Simulation summary

ωB97M-V//r2SCAN+rVV10 run on methylated amorphous SiO2 as a model for SiOCH, with 2.8 Si–CH3 nm⁻² and 1.4 OH nm⁻², reaction Ru(chd)(CO)3 → Ru(chd)(CO)2* + CO (Ru(chd)(CO)3 = tricarbonyl(1,3-cyclohexadiene)ruthenium) at a full inhibitor layer of acetic acid (bound by AcOH + OH* → C2H3O2* + H2O; 0.7 per nm²), 1.45 nm² cell (remark: not checked against measurements; an unconfirmed saddle; one patch of a glass that a learned potential made; the slab may have a lower form) finished: E_TS relative to the separated reactants = 0.76 eV, barrier height measured from the adsorbed state = 1.39 eV, E_TS(inhibited) − E_TS(uninhibited), each at its best site = -0.14 eV
ωB97M-V//r2SCAN+rVV10 run on amorphous Al2O3 with 7.2 OH per nm², reaction [C2H3O2]* + WF6 → F* + [C2H3O2]WF5* at a full inhibitor layer of acetic acid (bound by AcOH + OH* → C2H3O2* + H2O; 5.4 per nm²), 1.11 nm² cell (remark: not checked against measurements; an unconfirmed saddle; one patch of a glass that a learned potential made; other bonds change too; the reference layer relaxed to a lower form; the slab has a lower form) finished: E_TS relative to the separated reactants = 0.88 eV, barrier height measured from the adsorbed state = 1.38 eV
optB88-vdW//r2SCAN+rVV10 run on clean TiN(100), reaction RuO4 → RuO3* + O* at a full inhibitor layer of ethanol (bound by EtOH → C2H5O* + ½ H2; 6.7 per nm²), 1.78 nm² cell (remark: not checked against measurements; a higher saddle may lie on the way; a surface atom is drawn up, over an unknown barrier; from a constrained structure, not a true saddle) finished: E_TS relative to the separated reactants = -2.40 eV, E_TS(inhibited) − E_TS(uninhibited), each at its best site = 3.67 eV
rev-vdW-DF2//r2SCAN+rVV10 run on Si(100)(2×1)-H, one H atop each dimer atom, etch step Cl(g) → Cl (on its neighbour Si), with none of the surface's bonds parted (the first reaction of Cl• near the Si-Si back bond of (*Si)2SiCl2; once the site has reacted with 1 HCl), 1.18 nm² cell (remark: r2SCAN+rVV10 missed its lab check on barriers; a barrierless path may exist; another bond may react more easily; its electronic state is in doubt; semilocal DFT tends to lower or remove radicals' barriers; the etchant has already bound at the start; the saddle may be that of another motion; without the halogen atom's spin-orbit coupling) finished: transition state energy with respect to the separated reactants = -1.55 eV
r2SCAN+rVV10 run on bare (0001) face of ruthenium, reaction Ru(tmm)(CO)3 → Ru(tmm)(CO)2* + CO* (Ru(tmm)(CO)3 = tricarbonyl(trimethylenemethane)ruthenium) at a full inhibitor layer of acetic acid (bound by AcOH → C2H3O2* + ½ H2; 7.6 per nm²), 1.57 nm² cell (remark: not checked against measurements; a surface atom is drawn up, over an unknown barrier; from a constrained structure, not a true saddle; its electronic state is in doubt; other bonds change too) finished: E_TS relative to the separated reactants = 5.70 eV, barrier height measured from the adsorbed state = 6.09 eV, E_TS(inhibited) − E_TS(uninhibited), each at its best site = 9.64 eV
rev-vdW-DF2//r2SCAN+rVV10 run on bare (111) face of copper, reaction Hf(NMe2)4 → Hf(NMe2)3* + NMe2* (Hf(NMe2)4 = tetrakis(dimethylamido)hafnium) at a full inhibitor layer of 3-hexyne (bound by hexyne → C6H9* + ½ H2; 2.7 per nm²), less one molecule per cell,, 1.48 nm² cell (remark: not checked against measurements; an unconfirmed saddle; the inhibitors move aside, over an unknown barrier) finished: E_TS relative to the separated reactants = 1.08 eV, barrier height measured from the adsorbed state = 1.84 eV
r2SCAN+rVV10 run on amorphous HfO2 with 6.7 OH/nm², reaction O-H* + HfCp2Me2 → O-Hf(C5H5)2Me* + CH4 (HfCp2Me2 = bis(cyclopentadienyl)dimethylhafnium) at a full inhibitor layer of trimethoxy(propyl)silane (bound by Si(nPr)(OMe)3 + H* → SiC5H13O2* + CH4O; 2.5 per nm²), less one molecule per cell,, 1.19 nm² cell (remark: not checked against measurements; one patch of a glass that a learned potential made) finished: E_TS relative to the separated reactants = 0.39 eV, barrier height measured from the adsorbed state = 1.44 eV, E_TS(inhibited) − E_TS(uninhibited), each at its best site = 0.83 eV, energy of the adsorbed products relative to the separated reactants = -1.62 eV, ΔE_rxn (separated reactants → separated products) = -1.69 eV
optB88-vdW//r2SCAN+rVV10 run on a-Si3N4 surface bearing 4.3 NH2 groups and 4.3 NH groups per nm², reaction [C5HF6O2]* + RuO4 → [C5HF6O2]O2RuO2* at a full inhibitor layer of hexafluoroacetylacetone (enol) (bound by Hhfac + NH2* → C5HO2F6* + NH3; 1.7 per nm²), less one molecule per cell,, 1.16 nm² cell (remark: not checked against measurements; its edge-sharing tetrahedra may be unusually reactive; one patch of a glass that a learned potential made; the slab has a lower form) finished: E_TS relative to the separated reactants = -0.08 eV, barrier height measured from the adsorbed state = 0.77 eV, energy of the adsorbed products relative to the separated reactants = -1.15 eV
optB88-vdW//r2SCAN+rVV10 run on bare (110) face of molybdenum, reaction [C4H9S]* + Hf(NMe2)4 → NMe2* + [C4H9S]Hf(NMe2)3 (Hf(NMe2)4 = tetrakis(dimethylamido)hafnium) at a full inhibitor layer of butanethiol (bound by BuSH → C4H9S* + ½ H2; 5.9 per nm²), 1.54 nm² cell (remark: not checked against measurements; an inhibitor lifts off the surface, over an unknown barrier; from a constrained structure, not a true saddle) finished: E_TS relative to the separated reactants = 5.96 eV, barrier height measured from the adsorbed state = 6.77 eV
rev-vdW-DF2//r2SCAN+rVV10 run on bare (110) face of tungsten, reaction MoO2Cl2 → MoOCl2* + O* at a full inhibitor layer of pyridine (bound by pyridine → C5H4N* + ½ H2; 4.7 per nm²), less one molecule per cell,, 1.48 nm² cell (remark: not checked against measurements; its electronic state is in doubt; the inhibitors move aside, over an unknown barrier; the top may be a constrained point on the way into the layer) finished: E_TS relative to the separated reactants = -1.05 eV, E_TS(inhibited) − E_TS(uninhibited), each at its best site = 3.32 eV